Simulation summary

Q: What does WC give for lithium potassium tungstate in I4̄?
A: The calculated energy band gap is 5.04 eV.

Q: What does SCC-DFTB+LJ (tight binding) give for C₂₂H₁₈O₂ in P1̄ (under 2 GPa)?
A: The calculated energy band gap is 2.46 eV.

Task: estimate the r2SCAN+rVV10 result for ZrSi₃S₈ in P2/m.
Answer: calculated energy band gap 0.00 eV

Q: What does HSE06 give for MoIr3 in P63/mmc?
A: The calculated energy band gap is 0.00 eV.